Computed values

| Compound | Space group | measured | Functional | Bulk modulus K [GPa] |
|---|---|---|---|---|
| hexagonal tantalum(III) nitride | P6₃/mmc | TaN (phase not stated): bulk modulus = 288 GPa | PET-OMAD-S (machine-learned potential) | 320 |